gaseous NiH(dmap), name: (1-dimethylamino-2-propoxo)hydridonickel | binary-encounter-Bethe (BEB) theory on Hartree-Fock orbitals with an ωB97M-V threshold (remark: not checked against measurements; its ionization threshold is unsure; Hartree-Fock's electronic state may differ from DFT's) | Maxwellian EII rate coefficient at kT_e = 2 eV: 3.7e-16 m³/s | Maxwellian EII rate coefficient at kT_e = 3 eV: 3e-15 m³/s | Maxwellian EII rate coefficient at kT_e = 5 eV: 2e-14 m³/s | Maxwellian EII rate coefficient at kT_e = 10 eV: 1.1e-13 m³/s
gaseous Htriaz, name: 1,3-diisopropyltriazene | binary-encounter-Bethe (BEB) theory on Hartree-Fock orbitals with an ωB97M-V threshold (remark: not checked against measurements) | Maxwellian EII rate coefficient at kT_e = 2 eV: 4.1e-16 m³/s | Maxwellian EII rate coefficient at kT_e = 3 eV: 3.3e-15 m³/s | Maxwellian EII rate coefficient at kT_e = 5 eV: 2.3e-14 m³/s | Maxwellian EII rate coefficient at kT_e = 10 eV: 1.3e-13 m³/s
gaseous SnCpCl3, name: trichloro(cyclopentadienyl)tin | binary-encounter-Bethe (BEB) theory on Hartree-Fock orbitals with an ωB97M-V threshold (remark: not checked against measurements) | Maxwellian EII rate coefficient at kT_e = 2 eV: 5e-16 m³/s | Maxwellian EII rate coefficient at kT_e = 3 eV: 4.2e-15 m³/s | Maxwellian EII rate coefficient at kT_e = 5 eV: 2.8e-14 m³/s | Maxwellian EII rate coefficient at kT_e = 10 eV: 1.5e-13 m³/s
gaseous GaH2(AsH3), name: (arsine)dihydridogallium | binary-encounter-Bethe (BEB) theory on Hartree-Fock orbitals with an ωB97M-V threshold (remark: not checked against measurements) | Maxwellian EII rate coefficient at kT_e = 2 eV: 9.4e-16 m³/s | Maxwellian EII rate coefficient at kT_e = 3 eV: 4.6e-15 m³/s | Maxwellian EII rate coefficient at kT_e = 5 eV: 2.1e-14 m³/s | Maxwellian EII rate coefficient at kT_e = 10 eV: 8.3e-14 m³/s